## c-silicon, complex formed by substitutional sulfur and substitutional sulfur
HSE results
remark: shallow levels aren't counted
highest stable charge: 2 e
lowest stable charge: 0 e

## monoclinic hafnium oxide (space group P2₁/c, monoclinic), complex formed by a tin-on-hafnium substitution and a strontium-on-hafnium substitution
HSE results
remark: the host may rearrange around Sn_Hf–Sr_Hf(+1); a lower state of Sn_Hf–Sr_Hf(+1) may be missing; shallow levels aren't counted
highest stable charge: 1 e